We ran DFT (r2SCAN) on the (0001) surface of SrPdAs (P6₃/mmc, No. 194) and found that its surface energy γ is 1.11 J m-2.
When the (011) surface of CsLu₂CuSe₄ (Cmcm, No. 63) is calculated with DFT (r2SCAN), the surface energy γ is 0.46 J m-2.